Calculated properties

compound, space group, method, EFG tensor eigenvalue Vzz for Rb [×10²¹ V/m²], EFG asymmetry parameter η at the Rb site, size of the Rb NMR quadrupolar coupling CQ [MHz], highest-frequency Rb NQR line [MHz], EFG tensor eigenvalue Vzz for K [×10²¹ V/m²], EFG asymmetry parameter η at the K site
triclinic WKRb2Cl8, P-1, r2SCAN+U+rVV10, 3.21, 0.30, 10.3, 5.25, -4.43, 0.46